{"compound": "gallium zinc oxide (amorphous, 5 Ga per 1 Zn)", "system": "Ga atom (with a share of the trapped electrons; neighbours O at 1.86, 1.87 and 1.91 Å; nearest metal Ga at 2.40 Å; 2.39 Å from the defect) at interstitial H (charge -1; as a hydroxyl; nearest metals Ga at 2.3 Å, Ga at 2.4 Å, Ga at 2.4 Å, Zn at 2.7 Å and Ga at 3.1 Å)", "method": "r2SCAN meta-GGA", "remark": "such values missed their lab check; a learned potential made the glass; metals trap two of the electrons; includes a lasting rearrangement of the glass", "⁷¹Ga NMR quadrupolar coupling parameter C_Q [MHz]": -23.7, "η_Q": 0.45}
{"compound": "amorphous Ga2O3 (a-Ga2O3)", "system": "Ga atom (bonded to 4 O; 3.53 Å from the defect) (the lower in coupling of 2 such) at an O vacancy (charge +2; the missing O was bonded to 4 Ga; nearest metals Ga at 2.1 Å, Ga at 2.1 Å, Ga at 2.3 Å, Ga at 2.4 Å and Ga at 3.1 Å)", "method": "r2SCAN meta-GGA", "remark": "such values missed their lab check; a learned potential made the glass", "⁷¹Ga NMR quadrupolar coupling parameter C_Q [MHz]": -16.4, "η_Q": 0.42}
{"compound": "amorphous In-Ga-Zn oxide (In:Ga:Zn = 1:4:1)", "system": "Ga atom (bonded to 4 O; 2.32 Å from the defect) at interstitial H (charge +1; as a hydroxyl; nearest metals Ga at 2.3 Å, Ga at 2.6 Å, In at 2.7 Å, Zn at 3.0 Å and Ga at 3.2 Å)", "method": "r2SCAN meta-GGA", "remark": "such values missed their lab check; a learned potential made the glass", "⁷¹Ga NMR quadrupolar coupling parameter C_Q [MHz]": -10.6, "η_Q": 0.22}
{"compound": "indium gallium oxide (amorphous, 1 In per 5 Ga)", "system": "Ga atom (bonded to 4 O; 3.47 Å from the defect) at an O vacancy (charge +2; the missing O was bonded to 3 Ga; nearest metals Ga at 1.9 Å, Ga at 1.9 Å, Ga at 2.0 Å, Ga at 3.5 Å and Ga at 3.6 Å)", "method": "r2SCAN meta-GGA", "remark": "such values missed their lab check; a learned potential made the glass", "⁷¹Ga NMR quadrupolar coupling parameter C_Q [MHz]": -13.5, "η_Q": 0.84}
{"compound": "indium gallium oxide (amorphous, 1 In per 1 Ga)", "system": "Ga atom (bonded to 5 O; to 4 O without the defect; 3.74 Å from the defect) at interstitial H (charge -1; as a hydroxyl; nearest metals In at 2.5 Å, In at 2.5 Å, In at 2.6 Å, In at 2.8 Å and Ga at 3.0 Å)", "method": "HSE06 on r2SCAN geometries", "remark": "such values missed their lab check; a learned potential made the glass; metals trap two of the electrons, and in HSE06 such forms are almost never as stable as charge +1; includes a lasting rearrangement of the glass", "⁷¹Ga NMR quadrupolar coupling parameter C_Q [MHz]": 16.6}
{"compound": "gallium zinc oxide (amorphous, 1 Ga per 1 Zn)", "system": "Ga atom (bonded to 4 O; 3.39 Å from the defect) at interstitial H (charge -1; as H on metal; nearest metals Zn at 1.6 Å, Zn at 1.8 Å, Ga at 2.8 Å, Zn at 2.9 Å and Zn at 2.9 Å)", "method": "r2SCAN meta-GGA", "remark": "such values missed their lab check; a learned potential made the glass; usually not the lowest form at this charge", "⁷¹Ga NMR quadrupolar coupling parameter C_Q [MHz]": 12.0, "η_Q": 0.69}
{"compound": "indium gallium oxide (amorphous, 1 In per 2 Ga)", "system": "Ga atom (bonded to 5 O at 1.84 to 2.07 Å), defect-free, quenched sample 5", "method": "HSE06 on r2SCAN geometries", "remark": "such values missed their lab check; a learned potential made the glass; the sign means little, as η is near 1", "⁷¹Ga NMR quadrupolar coupling parameter C_Q [MHz]": -15.8}
{"compound": "gallium zinc oxide (amorphous, 2 Ga per 1 Zn)", "system": "Ga atom (bonded to 4 O at 1.81 to 1.87 Å) (the 3rd highest in coupling of 3 such), defect-free, quenched sample 3", "method": "r2SCAN meta-GGA", "remark": "such values missed their lab check; a learned potential made the glass", "⁷¹Ga NMR quadrupolar coupling parameter C_Q [MHz]": -14.5, "η_Q": 0.31}
{"compound": "a-InGaZnO (In:Ga:Zn = 3:2:1)", "system": "Ga atom (bonded to 5 O; 3.98 Å from the defect) at an O vacancy holding one H (charge +1; as H on metal; the missing O was bonded to 2 In, 1 Ga and 1 Zn; nearest metals Ga at 1.8 Å, Zn at 2.1 Å, In at 2.2 Å, In at 2.5 Å and In at 3.4 Å)", "method": "LAK on r2SCAN geometries", "remark": "such values missed their lab check; a learned potential made the glass", "⁷¹Ga NMR quadrupolar coupling parameter C_Q [MHz]": -13.6}